First-principles data

According to DFT (r2SCAN), F bound to the Ru vacancy in ruthenium oxide (RuO2) (#136) (F next to 2 Ru and 2 O, host O displaced off the lattice sites) (remark: run without spin, though r2SCAN would give the crystal moments) has a Bader charge on F of -0.63 e and a volume of the F atom's Bader basin of 11.7 Å3.
At the DFT (r2SCAN) level, O on F's site next to Y on Ca's site in CaF2 (Fm-3m) (charge 0) shows an avg. Bader charge (3 F sites, 2.3 Å from defect center) of -0.84 e, an avg. Bader charge (3 Ca sites, 2.9 Å from defect center) of 1.67 e, an avg. Bader charge (3 F sites, 2.9 Å from defect center) of -0.84 e, a Q_F (Bader, single atom at r = 3.5 Å from the defect centre) of -0.85 e, an avg. Bader charge (3 F sites, 3.6 Å from defect center) of -0.84 e and a Q_F (Bader, single atom at r = 4.0 Å from the defect centre) of -0.85 e.
At the DFT (r2SCAN) level, F bound to the N vacancy in niobium(III) nitride (NbN) (#187) (F next to 6 Nb and 8 N) shows a Bader charge on F of -0.82 e and a volume of the F atom's Bader basin of 8.6 Å3.
According to r2SCAN on r2SCAN+rVV10 geometries, an F atom (in F4Mo; bonded to Mo; F-Mo 1.80 Å) of reacted MoF6 (split into F4Mo (on Hf and O) and 2 × F (on Hf)) on clean monoclinic HfO2(001) slab (coverage 0.95 per nm²) (remark: the surface is metastable, as it has a lower form; other products may be lower; less sure, as electrons probably drifted into a level that the hole pulls down) has a net Bader charge of the core-ionized fluorine atom, core-hole charge included of 0.08 e and an adsorbate's uptake of Bader electrons in response to core ionisation (overstates the charge transfer) of 0.44.
According to r2SCAN on r2SCAN+rVV10 geometries, an F atom (in F5Mo; bonded to Mo; F-Mo 1.83 Å) of reacted MoF6 (split into F5MoO (with O from the slab, on Zn) and F (on Zn)) on bare wurtzite ZnO(10-10) (coverage 0.75 per nm²) (remark: other products may be lower; less sure, as electrons probably drifted into a level that the hole pulls down) has a net Bader charge of the core-ionized fluorine atom, core-hole charge included of 0.07 e and an adsorbate's uptake of Bader electrons in response to core ionisation (overstates the charge transfer) of 0.28.
At the r2SCAN on r2SCAN+rVV10 geometries level, an F atom (in C5HF6O2; bonded to C; F-C 1.34 Å; one of 3 alike) of reacted hexafluoroacetylacetone (enol) (split into C5HF6O2 (on Ga and N) and H (on N)) on pristine GaN (10-10) facet (coverage 1.01 per nm²) (remark: other products may be lower) shows a F Bader charge (ground state) of -0.68 e, a net Bader charge of the core-ionized fluorine atom, core-hole charge included of 0.05 e, an adsorbate's uptake of Bader electrons in response to core ionisation (overstates the charge transfer) of 0.17 and an initial-state ΔBE(F 1s) range across like atoms (max − min) of 0.21 eV.
According to r2SCAN on r2SCAN+rVV10 geometries, an F atom (in F4W; bonded to W; one of 4 alike) of reacted WF6 (split into F4W (on N) and 2 × F (on Si)) on clean (10-10) surface of β-Si3N4 (coverage 0.76 per nm²) (remark: other products may be lower; less sure, as electrons probably drifted into a level that the hole pulls down) has a net Bader charge of the core-ionized fluorine atom, core-hole charge included of 0.04 e and an adsorbate's uptake of Bader electrons in response to core ionisation (overstates the charge transfer) of 0.43.
According to DFT (r2SCAN), an extra F atom in amorphous Ti42C17N41 (in one cell, at the highest saddle of the easiest endless path, with nearby atoms Ti 2.05, Ti 2.13, Ti 2.28, Ti 2.36 Å away) (remark: a learned potential made the glass) has a F Bader charge of -0.82 e, a rough estimate of the partial volume of fluorine of 0.0 Å3 and a largest displacement of any host atom (here N) of 1.07 Å.
At the r2SCAN on r2SCAN+rVV10 geometries level, an F atom (bonded to Si of the surface) of reacted SiF4 (split into F3Si (on Ge) and F (on Si)) on adsorbate-free (100) surface of Si0.5Ge0.5 with p(2×2)-ordered tilted dimers (coverage 0.82 per nm²) (remark: one random arrangement of the alloy; other products may be lower) shows a F Bader charge (ground state) of -0.86 e, a net Bader charge of the core-ionized fluorine atom, core-hole charge included of -0.06 e and an adsorbate's uptake of Bader electrons in response to core ionisation (overstates the charge transfer) of 0.12.
According to r2SCAN on r2SCAN+rVV10 geometries, an F atom (bonded to 2 Ga of the surface) of reacted SF6 (split into F3S (with no bond to the surface) and 3 × F (on Ga)) on pristine GaAs (110) facet (coverage 0.74 per nm²) (remark: other products may be lower) has a F Bader charge (ground state) of -0.80 e, a net Bader charge of the core-ionized fluorine atom, core-hole charge included of -0.07 e and an adsorbate's uptake of Bader electrons in response to core ionisation (overstates the charge transfer) of 0.25.